B diffusion along the Ir(111)/Si-terminated 3C-SiC(111) coincidence interface, 4:3 coincidence cell, rotation angle 30°, SiC strained by 1.9% and 1.9% by r²SCAN (remark: this method missed its lab check; an idealized interface) => migration barrier of the interstitial B (along [-101]) 2.16 eV, migration barrier of the interstitial B (along [1-21]) 2.16 eV
B diffusion along the coincidence interface between Rh (111) and the O-terminated (0001) face of α-quartz SiO2, 13:4 coincidence cell, rotation angle 13.9°, SiO2 strained by -1.5% and -1.5% by r²SCAN (remark: this method missed its lab check; an idealized interface; metastable, as the host can rebuild around the defect; a path might leave an antisite behind; some host atoms leave their sites in the lowest form) => migration barrier of the interstitial B (along [-101]) 1.37 eV, migration barrier of the interstitial B (along [1-21]) 1.37 eV